Calculated properties

| Formula | Symmetry | Theory | Formation energy [eV/atom] | experimental value |
|---|---|---|---|---|
| CaH3MnO4 | P-1, no. 2 | r2SCAN+U+rVV10 | -1.84 | - |
| As2BaNi | Cmcm, no. 63 | r2SCAN | -0.82 | - |
| IrPTe | P213 | r2SCAN+D4 | -0.60 | - |
| CoF6Si | C2/m, no. 12 | r2SCAN+U | -3.03 | - |
| AlCoTh | P-62m, no. 189 | PBE | -0.52 | - |
| Ni3Pt | I4/mmm | PBE | -0.07 | - |
| Ag3P11 | Cm, no. 8 | r2SCAN | -0.06 | - |
| Cu3La4MoO12 | Pmmn, no. 59 | r2SCAN | -2.56 | - |
| Ba3Fe4MoO12 | R3, no. 146 | r2SCAN+U | -2.21 | - |
| MgNTi3 | Pm-3m, no. 221 | PBE | -0.71 | - |
| Cu2GeTe3 | Cc, no. 9 | r2SCAN | -0.12 | Cu2GeTe3 (phase not stated): formation enthalpy = -92 kJ/mol, or -0.159 eV/atom (298 K, EMF) |
| B4BaO7 | R32, no. 155 | r2SCAN | -2.70 | - |